compound & system & method & formation energy of the defect with the Fermi level at mid-gap, under growth conditions that favour it [eV] \\
\hline
calcium ferrite-type CaAl2O4 & calcium-on-aluminum antisite & the study of a defect (r2SCAN, against HSE06's band edges, with one trapped carrier's self-interaction removed) & 1.07 \\